Compound  Symmetry  Case  Method  Remark  Volume [Å³ per atom]
CoPd$_{2}$Al$_{3}$  P4/mmm, no. 123  -  DFT-HSE06  doubtful: it relaxed to a cell whose proportions differ from the given one's by over 8%  13.5
Hg$_{4}$ZnS$_{4}$Se  R3m, no. 160  -  DFT-PBEsol  -  24.7
Ba$_{2}$Sr$_{3}$Pd  Immm, no. 71  (001)-plane biaxial strain: -2.4%  PET-OMAD-S (machine-learned potential)  -  45.7
Ta$_{2}$WAl$_{3}$  R-3m, no. 166  -  optB86b-vdW  -  16.0